Ba₂MnSbSe₅ (space group Cmc2₁) was studied in r²SCAN+rVV10, where its mean net atomic charge of Ba from Bader analysis equals 1.45 e, its mean net atomic charge of Mn from Bader analysis equals 1.10 e, its mean net atomic charge of Sb from Bader analysis equals 1.04 e and its mean net atomic charge of Se from Bader analysis equals -1.01 e.